Calculations on ordered Mg0.75Cd0.25O [No. 31] with r2SCAN yield a flatness of the equilibrium crystal shape of 1.05 and a Wulff-shape surface energy Σγ_hkl A_hkl/ΣA_hkl of 1.47 J/m2.
With r²SCAN+rVV10, we obtain for Zn3Al2Se6 [C2] a flatness of the equilibrium crystal shape of 1.14.
Calculations on Ag2SnSe2S [No. 36] with r²SCAN+rVV10 yield a flatness of the equilibrium crystal shape of 1.42, a Wulff area ratio A_{hkl}/A_total for the dominant form of 39 % and a Wulff-shape surface energy Σγ_hkl A_hkl/ΣA_hkl of 0.354 J/m2.
With r2SCAN, we obtain for brownmillerite Ca2MnAlO5 a flatness of the equilibrium crystal shape of 1.03, a Wulff area ratio A_{hkl}/A_total for the dominant form of 33 %, a Wulff-shape surface energy Σγ_hkl A_hkl/ΣA_hkl of 1.39 J/m2 and a formation energy of a 5 nm nanoparticle of -2.853 eV/atom.
Calculations on HgInPSe [R3m] with r²SCAN+rVV10 yield a flatness of the equilibrium crystal shape of 1 and a Wulff-shape surface energy Σγ_hkl A_hkl/ΣA_hkl of 0.57 J/m2.
With r²SCAN+U+rVV10, we obtain for Na3Fe5O9 [No. 15] a flatness of the equilibrium crystal shape of 1.42 and a Wulff-shape surface energy Σγ_hkl A_hkl/ΣA_hkl of 1.10 J/m2.
With r²SCAN+rVV10, we obtain for SrZnB2O5 [No. 5] a flatness of the equilibrium crystal shape of 1.468 and a Wulff-shape surface energy Σγ_hkl A_hkl/ΣA_hkl of 1.07 J/m2.
With r²SCAN+rVV10, we obtain for ZnBeSe2 [No. 33] a flatness of the equilibrium crystal shape of 1.01, a Wulff-shape surface energy Σγ_hkl A_hkl/ΣA_hkl of 0.657 J/m2 and a formation energy of a 5 nm nanoparticle of -0.765 eV/atom.
With r²SCAN+rVV10, we obtain for Bi2MgO6 [P42/mnm] a flatness of the equilibrium crystal shape of 1, a Wulff area ratio A_{hkl}/A_total for the dominant form of 55 %, a Wulff-shape surface energy Σγ_hkl A_hkl/ΣA_hkl of 1.24 J/m2, a formation energy of a 5 nm nanoparticle of -1.331 eV/atom and a degree of sphericity of the equilibrium crystal habit of 0.95.
With r2SCAN, we obtain for Bi6OsO12 [No. 148] a flatness of the equilibrium crystal shape of 1 and a Wulff area ratio A_{hkl}/A_total for the dominant form of 59 %.
Calculations on ordered CdSe0.8S0.2 [No. 160] with r²SCAN+rVV10 yield a flatness of the equilibrium crystal shape of 1, a Wulff-shape surface energy Σγ_hkl A_hkl/ΣA_hkl of 0.488 J/m2 and a degree of sphericity of the equilibrium crystal habit of 0.90.
With r2SCAN, we obtain for Rb2NpF6 [No. 63] a flatness of the equilibrium crystal shape of 1.14, an equilibrium crystal shape (ECS) elongation of 1.01 and a degree of sphericity of the equilibrium crystal habit of 0.93.
With r2SCAN, we obtain for LN-type ZnSnO3 a flatness of the equilibrium crystal shape of 1.04.
With r²SCAN+rVV10, we obtain for Ag2CdSiSe2S2 [C2] a flatness of the equilibrium crystal shape of 1.3 and a Wulff-shape surface energy Σγ_hkl A_hkl/ΣA_hkl of 0.53 J/m2.
With r2SCAN, we obtain for LaAg2Bi2 [No. 129] a flatness of the equilibrium crystal shape of 1.07 and an equilibrium crystal shape (ECS) elongation of 1.
With r2SCAN, we obtain for Aurivillius-phase SrBi2Ta2O9 [Cmc21] a flatness of the equilibrium crystal shape of 1.03.